First-principles data

La2BiSbO8 (I-4) was studied in mBEEF (remark: doubtful: it includes the strain energy of another functional's geometry), where its mixing energy relative to LaBiO₄ and LaSbO₄ in the I41/a structure equals 2.537 meV per atom.